Computed values

GGA-PBE gives the lithium copper iodide Li2CuI3 [P-3m1, #164] a calculated energy band gap of 1.7 eV.
GGA-PBE gives Mn2SbCl [P-6m2] a calculated energy band gap of 0.5 eV.
GW (G₀W₀@PBE) predicts that Mg3ZnO4 [Pm-3m] (+1.6% biaxial strain in the (001) plane) has a calculated energy band gap of 4.0 eV.
WC gives the hafnium titanium chromium nitride HfTiCr2N4 [P2/m, #10] a calculated energy band gap of 0.0 eV.